Simulation summary

[r2SCAN+rVV10] SbBO3 (P21/c): distance to the convex hull = 34 meV atom⁻¹, E_coh per atom = 5.53 eV atom⁻¹, ρ = 4.60 g/cc, formation energy with SOC = -1.989 eV atom⁻¹
[r²SCAN] Er5 Ni1 Pb3 (No. 193): reflectance dip wavelength = 550 nm, R at the reflectance dip = 44 %
[r²SCAN] Ag4 Se5 U1 (No. 87): modulus of the U atomic spin moment with SO coupling = 1.33 μB
[r²SCAN] Ca6 Mg7 (No. 166): hyperbolic bandwidth = 0.00 eV, average imaginary part of the interband relative permittivity (800–2500 nm) = 28
[r2SCAN+U] Ag2 F8 Ni1 Sn1 (No. 10): T_N = 2.1 K, magnetic transition temperature from mean-field theory (MFT) = 3.3 K, paramagnetic Curie–Weiss temperature = -3.8 K, spin-wave bandwidth = 0.92 meV, speed of the fastest magnons = 0.81 km/s, lowest magnon velocity = 0.13 km/s
[r2SCAN+rVV10] Ag1 Cl8 K2 Pu1 (No. 10): Ag magnetic moment = -0.38 μB, Pu magnetic moment = 3.83 μB
[r2SCAN+rVV10] TlCeP2S7 (P21/c): mean atoms-in-molecules (AIM) charge on Tl = 0.70 e, mean atoms-in-molecules (AIM) charge on Ce = 1.92 e, mean atoms-in-molecules (AIM) charge on P = 1.63 e, mean atoms-in-molecules (AIM) charge on S = -0.84 e
[r2SCAN+rVV10] H1 I1 S1 Sr1 (No. 186): electron effective mass = 0.64 m_0
[r2SCAN+U] Ag2 Fe1 O8 Rb1 V2 (No. 147): energy separation to the next valence band of the same spin = 0.00 eV
[r2SCAN+rVV10] C10H13BiI2O2 (C2/c): Bi-site V_zz = -137 ×10²¹ V/m², η of the EFG at Bi = 0.75, absolute value of the nuclear quadrupole coupling constant of bismuth = 1398 MHz, highest Bi NQR frequency = 222 MHz, O-site V_zz = -18.2 ×10²¹ V/m², η of the EFG at O = 0.69
[r²SCAN] LaY3 (Cmmm): mean atomic volume = 34.4 Å³/atom
[r²SCAN] BaAu4As3 (P4/mmm): number of 4p electrons per arsenic atom in filled states = 3.8, occupied As 4p band centre relative to E_F = -4.02 eV
[r²SCAN] Ca1 Cu2 Ge2 Sc1 (No. 164): minimum Cu–Ge interatomic distance = 2.44 Å, minimum Sc–Cu interatomic distance = 2.79 Å, minimum Ca–Ge interatomic distance = 3.17 Å
[r²SCAN] Mg2 Nb1 Pd3 Sb3 (No. 9): distance to the convex hull = 0.0 meV atom⁻¹, E_coh per atom = 3.91 eV atom⁻¹, ρ = 7.42 g/cc, formation energy with SOC = -0.597 eV atom⁻¹
[r²SCAN] Ba3 Ga2 In2 (No. 71): ħω_p = 0.52 eV, rms band velocity at the Fermi level = 1.71 ×10⁵ m/s, bulk resistivity × electron mean free path = 332 ×10⁻¹⁶ Ω m², smallest principal plasma frequency = 0.38 eV, max. plasma freq. = 0.63 eV, resistivity × MFP along the best axis = 240 ×10⁻¹⁶ Ω m²
[r²SCAN] La3 Pt2 Rh7 (No. 166): number of 5d electrons per platinum atom in filled states = 8.9, occupied Pt 5d band centre relative to E_F = -3.27 eV
[r²SCAN] Ag1 Cu7 (No. 123): mean atomic volume = 12.2 Å³/atom
[r2SCAN+U shifted to the HSE06 gap] Cs3 F6 U1 (No. 12): long-wavelength refractive index = 1.52, optical permittivity ε_opt = 2.31, real part of the complex refractive index at 589 nm = 1.54, birefringence Δn at long wavelengths = 0.004, birefringence Δn at 589 nm = 0.004, direct absorption onset at α = 1 μm⁻¹ = 3.23 eV
[r2SCAN+rVV10] Rb2 S4 Si1 (No. 12): valence-band separation E_v1 − E_v2 = 0.03 eV
[r2SCAN+rVV10] MnTiTe4 (C2/m): Mn magnetic moment = 3.69 μB, Ti magnetic moment = 0.21 μB
[HSE] Li2PaSe3 (Immm): calculated E_g (direct) = 2.01 eV
[r²SCAN] BaCuIn (Pnma): number of 5p electrons per indium atom in filled states = 2.8, occupied In 5p band centre relative to E_F = -2.01 eV
[r²SCAN] Mo1 O8 P2 (No. 62): mean Bader basin volume V_Bader of Mo = 8.7 Å³, mean Bader basin volume V_Bader of P = 2.8 Å³, mean Bader basin volume V_Bader of O = 15.3 Å³
[r²SCAN] Fe1 S4 Sc2 (No. 227): magnetic moment per atom = 0.00 μB per atom
[r²SCAN] Al1 Fe1 Mn1 Mo1 V1 (No. 160): mean atoms-in-molecules (AIM) charge on V = 0.61 e, mean atoms-in-molecules (AIM) charge on Mo = -0.58 e, mean atoms-in-molecules (AIM) charge on Mn = -0.26 e, mean atoms-in-molecules (AIM) charge on Fe = -0.61 e, mean atoms-in-molecules (AIM) charge on Al = 0.83 e
[r2SCAN+rVV10] Cr1 Np2 S6 Tl2 (No. 12): mean atomic volume = 26.2 Å³/atom
[r²SCAN] Ge2 In1 La1 (No. 123): hyperbolic bandwidth = 0.00 eV, average imaginary part of the interband relative permittivity (800–2500 nm) = 44
[HSE] Br4 Cl3 S1 Ta3 (No. 156): calculated E_g (direct) = 1.71 eV, bandgap calculated with spin–orbit coupling (SOC) = 1.72 eV, calculated minimum vertical band gap in the presence of SOC = 1.72 eV
[r²SCAN] Cu1 Ir1 Mg2 (No. 123): imaginary dielectric function ε_2 (interband only) at 3 eV = 11, imaginary dielectric function ε_2 (interband only) at 5 eV = 5.5
[r²SCAN] Mg3 Pt1 Ru2 Sn3 (No. 189): imaginary dielectric function ε_2 (interband only) at 0.5 eV = 42, imaginary dielectric function ε_2 (interband only) at 0.75 eV = 62, imaginary dielectric function ε_2 (interband only) at 1 eV = 32, imaginary dielectric function ε_2 (interband only) at 1.25 eV = 19, imaginary dielectric function ε_2 (interband only) at 1.5 eV = 18, imaginary dielectric function ε_2 (interband only) at 2 eV = 14
[r²SCAN] Co1 Sc1 Si1 (No. 62): elastic constant C44 = 114 GPa, elastic constant C55 = 97.4 GPa, elastic constant C66 = 106 GPa
[r²SCAN] LaNb2Ru2 (I4/mmm): spectral reflectance R(λ) at 450 nm = 51 %, spectral reflectance R(λ) at 550 nm = 53 %, spectral reflectance R(λ) at 633 nm = 53 %, spectral reflectance R(λ) at 650 nm = 53 %